a free-standing (001) film of 6 cation layers cut from antipolar orthorhombic (Pbca) Hf0.5Zr0.5O2, indexed on a 10.0 × 5.2 × 5.1 Å cell, Hf and Zr in alternate planes, bare, doped with 2 N for O and 1 O vacancy per 53 Å² cell, dopants in the middle layers
functional: r2SCAN+rVV10
remark: not checked against measurements; the doped film is only metastable; includes a lasting rearrangement of the host
mean number of cations bound to N: 4
mean bond length of N: 2.130 Å
mean Bader charge of N: -1.68 e
shortest distance from N to N: 3.48 Å
shortest distance from N to O vacancy: 6.11 Å
mean change in the bond vectors far from the dopants: 0.14 Å